First-principles data

4H-SiC in P63mc, vacancy of C, 4H polytype, charge -2, on the C site with 4 Si at 1.89 Å
functional: DFT (r2SCAN)
remark: such values missed their lab check
initial-state C 1s core-level binding energy shift relative to the pristine crystal, averaged over 3 atoms at 3.0 Å from the defect center (lower value of 2 inequivalent site types at that distance): -1.07 eV
mean C 1s BE shift vs. defect-free bulk in the initial-state approximation (3 atoms 3.0 Å from the defect centre, higher-valued of 2 groups at this distance): -0.47 eV
mean initial-state C 1s binding energy shift of 5 atoms at 3.2 Å from the defect centre, relative to the pristine crystal: -0.93 eV

diamond (C), Ge_C–H_i pair, q = +1
functional: DFT (r2SCAN)
remark: such values missed their lab check
C 1s binding energy shift from the defect-free crystal in the initial-state approximation, for one atom 3.2 Å from the defect centre (lower value of 2 site types at this distance): 0.66 eV
initial-state ΔE_B(C 1s) w.r.t. perfect crystal (one atom at r = 3.2 Å from defect center, higher-valued of 2 site types at this r): 1.11 eV